We ran PBEsol on the (001) surface plane of CdSe₂O₅ [No. 15] (7.8 Å film) and found that its average nearest-neighbor distance ⟨dNN⟩ is 1.767 Å, its film thickness measured between the outermost atomic centers is 6.818 Å and its minimum distance between any two atoms is 1.670 Å.
We ran PBE+D3(BJ) on an atomically thin sheet of α-TiNBr [No. 59] (2 layers) and found that its average nearest-neighbor distance ⟨dNN⟩ is 2.201 Å, its thickness between the outermost atoms is 13.76 Å and its mean spacing of neighbouring layers is 8.272 Å.
We ran PBE on the (100) surface plane of Ni₃Fe [No. 59] (4.1 Å film) and found that its average nearest-neighbor distance ⟨dNN⟩ is 2.425 Å, its film thickness measured between the outermost atomic centers is 1.974 Å and its minimum distance between any two atoms is 2.421 Å.
We ran r2SCAN on the (001) surface plane of BiS₂ [No. 12] (4.4 Å film) and found that its average nearest-neighbor distance ⟨dNN⟩ is 2.383 Å, its film thickness measured between the outermost atomic centers is 3.056 Å and its minimum distance between any two atoms is 2.087 Å.
When the (001) surface plane of ordered Ge₀.₅Si₀.₅O₂ [No. 14] (7.1 Å film) is calculated with PBE, the average nearest-neighbor distance ⟨dNN⟩ is 1.709 Å, the film thickness measured between the outermost atomic centers is 6.587 Å and the minimum distance between any two atoms is 1.632 Å.
When the (112̄0) surface plane of ordered NiP₀.₅As₀.₅ [No. 187] (5.2 Å film) is calculated with PBEsol, the average nearest-neighbor distance ⟨dNN⟩ is 2.239 Å, the film thickness measured between the outermost atomic centers is 3.773 Å and the minimum distance between any two atoms is 2.180 Å.
When the (001) surface plane of AgZr₂ [No. 139] (12.1 Å film) is calculated with PBE, the average nearest-neighbor distance ⟨dNN⟩ is 3.010 Å, the film thickness measured between the outermost atomic centers is 9.843 Å and the minimum distance between any two atoms is 3.002 Å.
We ran PBE on the (111) surface plane of HfRh₃ [No. 221] (9.1 Å film) and found that its average nearest-neighbor distance ⟨dNN⟩ is 2.699 Å, its film thickness measured between the outermost atomic centers is 6.721 Å and its minimum distance between any two atoms is 2.692 Å.
We ran PBE on the (0001) surface of hexagonal Li3Sb [P63/mmc] (12.5 Å film) and found that its average nearest-neighbor distance ⟨dNN⟩ is 2.673 Å, its film thickness measured between the outermost atomic centers is 10.72 Å and its minimum distance between any two atoms is 2.590 Å.
When the (101̄0) surface plane of CsCaBr₃ [No. 194] (20.0 Å film) is calculated with r2SCAN, the average nearest-neighbor distance ⟨dNN⟩ is 3.065 Å, the film thickness measured between the outermost atomic centers is 18.17 Å and the minimum distance between any two atoms is 2.868 Å.
When the (11-20) surface of PdTeSe [P3m1] (7.9 Å film) is calculated with r2SCAN, the average nearest-neighbor distance ⟨dNN⟩ is 2.578 Å, the film thickness measured between the outermost atomic centers is 6.344 Å and the minimum distance between any two atoms is 2.541 Å.
When the (010) surface plane of CdHg₂ZnS₄ [No. 8] (8.2 Å film) is calculated with PBE, the average nearest-neighbor distance ⟨dNN⟩ is 2.418 Å, the film thickness measured between the outermost atomic centers is 6.749 Å and the minimum distance between any two atoms is 2.288 Å.
When a (101) thin film of Co₂B (about 8 Å thick, with C for the outermost B) is calculated with PBEsol, the average nearest-neighbor distance ⟨dNN⟩ is 1.993 Å, the thickness between the outermost atoms is 6.649 Å and the first-neighbor distance from a substitutional site to the film's host atoms is 1.945 Å.
When the (110) surface plane of CsCl-type LiHg [No. 221] (4.6 Å film) is calculated with r2SCAN, the average nearest-neighbor distance ⟨dNN⟩ is 2.896 Å, the film thickness measured between the outermost atomic centers is 2.980 Å and the minimum distance between any two atoms is 2.896 Å.
We ran PBE on the (112̄0) surface plane of LiNbO3-type MgSiO₃ (9.8 Å film) and found that its average nearest-neighbor distance ⟨dNN⟩ is 1.752 Å, its film thickness measured between the outermost atomic centers is 9.299 Å and its minimum distance between any two atoms is 1.614 Å.
When the (110) surface plane of thortveitite-type Cd₂V₂O₇ (16.3 Å film) is calculated with PBEsol, the average nearest-neighbor distance ⟨dNN⟩ is 1.803 Å, the film thickness measured between the outermost atomic centers is 15.39 Å and the minimum distance between any two atoms is 1.694 Å.